Formula	Space group	Case	Functional	Change in net magnetisation [μB]
CoCs3Br5	I4/mcm	V_{Br}^{×}, Br-rich growth conditions, 16l position at fractional coordinates 0.15, 0.65, 0.34	r²SCAN+U+rVV10	-1
C14H8Cu2N6O	C2/c	neutral C vacancy, site 8f at 0.24 0.24 0.17, C-rich	r²SCAN+rVV10	0.0